Simulation summary

## Nd₂Mn₃Sb₄S₁₂ (space group #2)
r2SCAN and PBEsol+U results
high-frequency relative permittivity: 10.4
refraction index: 3.22
optical birefringence: 0.406
optical reflectivity at photon energies below Eg: 0.277
αel: 85.1 Å³ per formula unit
highest LO frequency of the IR-active modes: 340 cm-1